[r²SCAN] Ru (space group Fm-3m, no. 225), under a constant hydrostatic tension of 2 GPa, in shear on (111) along [11-2], other stresses relaxed, stress and strain counted from the hydrostatic state (remark: not checked against measurements; in r2SCAN an instability sets in before the peak): ideal shear strength (first peak of the true stress) = 23.5 GPa, engineering shear strain at the peak stress = 21 %